Computed values

Q: What does ωB97M-V//ωB97X-D3(BJ) give for gaseous Co(EtCp)F⁺ (triplet, cation of: (ethylcyclopentadienyl)fluorocobalt) (remark: a ground state's spin is unsure; spin-contaminated)?
A: The electronic energy of the singlet relative to the triplet is 0.17 eV and the electronic energy of the quintet relative to the triplet is 0.34 eV.

Task: estimate the PBE0-D3(BJ)//ωB97X-D3(BJ) result for gaseous Ni(OH)(iPr-amd) (name: (N,N'-diisopropylacetamidinato)(hydroxo)nickel) (remark: the singlet is spin-contaminated, so the true gap may differ much).
Answer: electronic energy of the singlet relative to the triplet 0.37 eV

Task: estimate the ωB97M-V//ωB97X-D3(BJ) result for gaseous VCl3(NEt2)⁻ (triplet, anion of: trichloro(diethylamido)vanadium) (remark: the singlet is spin-contaminated, so the true gap is probably about twice this).
Answer: electronic energy of the singlet relative to the triplet 0.52 eV